Simulation summary

DFT (r2SCAN) predicts that tetragonal Ge2 O8 Th1 Zr1 (I-4m2) has an electron effective mass of 0.56 m_e.

DFT (r2SCAN) gives monoclinic Ga11 La6 O28 Ta1 (C2) an electron effective mass of 0.54 m_e.

DFT (r2SCAN) gives Ag3Sn2Si3P6 (I-43m) an electron effective mass of 0.33 m_e.

DFT (r2SCAN) gives CaRhTeO6 (P-31c) an electron effective mass of 5.60 m_e.

r²SCAN+U predicts that rhombohedral Ba2 La1 O6 U1 (R-3) has an electron effective mass of 3.20 m_e.

DFT (r2SCAN) gives TiO(SeO4) (Pnma) an electron effective mass of 1.20 m_e.

DFT (r2SCAN) gives orthorhombic O2 Rb2 Sn1 (P2_12_12_1) an electron effective mass of 1.50 m_e.

DFT (r2SCAN) predicts that tetragonal Ba1 Cu2 Se2 (I4/mmm) has an electron effective mass of 0.32 m_e.